Calculated properties

[r2SCAN+rVV10] NiSi (011)/CaCrO4 (110) junction (remark: this method failed a lab check: work of separation): interfacial work of separation = 1.65 J/m^2
[r2SCAN+rVV10] MgBe2N2 (10-11)/TiO2 (100) (P42/mnm) junction: interfacial work of separation = 1.16 J/m^2, minimum interfacial distance = 1.59 Å, dipole-induced potential shift at the interface = -1.58 eV
[r2SCAN+rVV10] NiAl (110)/Sr2Nb2O7 (010) junction (remark: this method failed a lab check: work of separation): interfacial work of separation = 1.20 J/m^2
[r2SCAN+rVV10] GaSe (0001) (P63/mmc)/GaP (111)B junction: interfacial work of separation = 0.373 J/m^2, minimum interfacial distance = 2.53 Å, dipole-induced potential shift at the interface = -0.805 eV
[r2SCAN+rVV10] Lu2O3 (110)/ferroelectric orthorhombic HfO2 (110) junction: interfacial work of separation = 3.48 J/m^2, minimum interfacial distance = 2.08 Å, dipole-induced potential shift at the interface = -0.950 eV
[r2SCAN+rVV10] F-43m TbNiSb(110) on P21/m HfSe3(001), fit 2: interfacial work of separation = 1.07 J/m^2, minimum interfacial distance = 2.43 Å, dipole-induced potential shift at the interface = -1.11 eV
[r2SCAN+rVV10] MgS (100)/Y2MoO6 (010) junction: interfacial work of separation = 1.39 J/m^2, minimum interfacial distance = 1.93 Å, dipole-induced potential shift at the interface = -0.119 eV
[r2SCAN+rVV10] SiC (100) (F-43m)/ZnGa2O4 (100) junction, lattice match 2: interfacial work of separation = 6.38 J/m^2, minimum interfacial distance = 1.70 Å, dipole-induced potential shift at the interface = 1.30 eV
[r2SCAN+rVV10] Ba2HfS4 (001)/MoSe2 (0001) junction: interfacial work of separation = 0.362 J/m^2, minimum interfacial distance = 3.41 Å, dipole-induced potential shift at the interface = -0.399 eV
[r2SCAN+rVV10] RbTbSe2 (10-14)/LaScO3 (111) junction: interfacial work of separation = 1.07 J/m^2, minimum interfacial distance = 2.23 Å, dipole-induced potential shift at the interface = 1.25 eV
[r2SCAN+rVV10] Fm-3m ThN(111) on R3m InGaZnO4(11-20) (remark: this method failed a lab check: work of separation): interfacial work of separation = 3.87 J/m^2
[r2SCAN+rVV10] BaZrN2 (001)/SrAs (10-10) junction: interfacial work of separation = 0.667 J/m^2, minimum interfacial distance = 2.89 Å, dipole-induced potential shift at the interface = -1.22 eV